Computed values

With rev-vdW-DF2, we obtain for Mo(CH3C(O)CHC(CH2)O) adsorbed on Mo(111) a length of the longest C-O bond within the adsorbed species of 1.40 Å and a r(C–H) within the adsorbate of 1.15 Å.
Calculations on the Sc + Au system (two neutral atoms in free space) (lowest-energy electronic solution found, classical scattering integral over the repulsive part of the pair potential, energy as ECM) with scalar-relativistic PBE0 (remark: not checked against measurements) yield a σm at 100 eV of 4.34 Å², a σm at 300 eV of 2.76 Å², a σm at 1000 eV of 1.56 Å² and a σm at 3000 eV of 0.828 Å².
With HSE06-D3(BJ)//r²SCAN+rVV10, we obtain for the reaction Cl* + H* → HCl(g) (recombinative desorption) with one atom from each of two neighbouring top atoms that aren't dimerised (GeH-Cl and GeH-H) on Si(001)-(2×1):H surface, apart from the reacting sites (cell cross-section 2.36 nm² parallel to the surface) (remark: r2SCAN+rVV10 missed its lab check on barriers; a higher saddle may lie on the way; a lower path may exist; the surface rearranged as it relaxed) an Ea of 1.76 eV and an activation energy of the reverse reaction starting from the adsorbed products of 1.47 eV.
With r²SCAN, we obtain for N on O's site in amorphous In-Ga-Zn oxide (In:Ga:Zn = 3:2:1) (at an O site originally bonded to Zn at 2.01 Å, In at 2.04 Å, In at 2.10 Å) (remark: a learned potential made the glass; not checked against measurements, and a related check on crystals missed; one site in one model) a reaction energy ΔE for V_O (charge 0) + ½N₂ → filled site (charge -1) with EF at the conduction band minimum (negative if favourable) of 1.09 eV and a reaction energy ΔE for V_O (charge +2) + ½N₂ → filled site (charge -1) with EF at the conduction band minimum (negative if favourable) of 1.51 eV.
Calculations on the Ir_5 cluster supported on bare rutile TiO₂(110) (unreacted on the surface) with rev-vdW-DF2 (remark: the same calculation in r2SCAN+rVV10 missed its lab check; depends on the slab's thickness) yield an energy of the heaped or upright form less the flat-lying form of -1.17 eV.
Calculations on As(Zr) in monoclinic zirconium oxide (P2₁/c, no. 14) with HSE06 (remark: this method missed its lab check) yield a max. stable charge state q of 1 e and a lowest charge state that is stable of -1 e.
Calculations on an adlayer of atomic Pt on Pt(111) (1.29 nm² cell) with RPBE//rev-vdW-DF2 (remark: not checked against measurements) yield an E_form per adsorbate (mean, 0.8 nm⁻², μ_Pt = bulk Pt) of 1.03 eV, an E_form per adsorbate (mean, 14.8 nm⁻², μ_Pt = bulk Pt) of 0.03 eV and an E_form per adsorbate (mean, 16.3 nm⁻², μ_Pt = bulk Pt) of 0.03 eV.
With ωB97X-D3(BJ), we obtain for the gas-phase reaction Mo(CO)5 + Si(OH)(NH2)3 → MoH(OSi(NH2)3)(CO)5 (second reactant: a molecular model of a silanol on nitride; surface modeled: silicon nitride) an entropy of activation at 298 K with respect to the free reactants (singlet channel, 1 bar standard state) of -176.2 J/(mol K) and a ΔZPE‡ (singlet, relative to separated reactants) of -10.6 kJ/mol.
With transition-state theory on r²SCAN+rVV10, we obtain for the reaction Si-N + HF → Si-F + H-N of one molecule with one Si-N bond in amorphous silicon nitride with excess silicon and 13 at.% incorporated H (SiN:H, simulated as Si₅₂N₅₆H₁₆) (one representative scissile bond of 1.75 Å making angles of 108° and 125° at N, first shells: 1 H and 3 N around the attacked Si, 3 Si around the leaving N) (remark: not checked against measurements; the glass is a bond-switching model; the attacked bond doesn't fully break; no tunnelling or back reaction) a log10 of the frequency factor in s⁻¹ at 900 °C, zero-point term included of 12.0.
With PBE0-D3(BJ)//ωB97X-D3(BJ), we obtain for the gas-phase dissociative electron attachment e⁻ + AlMe2(OSiMe3) → AlMe(OSiMe3)⁻ + CH3 (remark: not checked against measurements) a thermodynamic energy threshold E_thr at 0 K of 2.35 eV.
Calculations on F-43m SiGe with [Al_Si] = 1.5×10²¹ cm⁻³ (6.25% of Si sites) (neutral dopants arranged periodically in an ordered alloy, fixed undoped r2SCAN cell, without spin-orbit interaction) with HSE06 on r²SCAN geometries (remark: this method missed its lab check) yield a calculated energy gap change of the dopant-free host with an equal number of holes in a homogeneous neutralizing background of 0.002 eV, an optical mass of the pristine host at the same hole density with compensating jellium of 0.348 m₀ and a ħω_p (unscreened, undoped host with jellium background, equal hole density) of 2.41 eV.
With HSE06 on r²SCAN geometries, we obtain for an O atom (bonded to 1 Ga and 2 Zn at 1.80 to 1.94 Å) (the lower in coupling of 2 such) in amorphous GaZnO_x (Ga/Zn = 1/2) (defect-free, melt-quenched sample 2) (remark: such values missed their lab check; a learned potential made the glass) a ¹⁷O quadrupole coupling constant (C_Q) of 5.16 MHz.